C8H7Br3N2O3 (space group P-1) by r2SCAN+rVV10 → energy above hull 272 meV/atom, cohesive energy 4.65 eV/atom, density 2.35 g/cm³
HoSmO$_2$Se (space group P2$_1$/m) by DFT-HSE06 (remark: 4f levels left out) → calculated least direct gap 3.78 eV
Au$_4$IrRh$_3$La$_8$ (space group R$\bar{3}$m) by DFT-r2SCAN → width of hyperbolic range 0.00 eV, mean interband ε2 from 800 to 2500 nm 25
Ga$_3$Zn$_4$Pt$_4$ (space group Immm) by DFT-r2SCAN → unscreened plasma energy of free electrons 5.76 eV, least unscreened plasma energy over polarisations 5.31 eV, lowest plasmon 14.21 eV, plasmonic quality −ε1/ε2 at 633 nm 0.46, sunlight absorbed by an opaque piece 37 %, daylight through a 10 nm film 36 %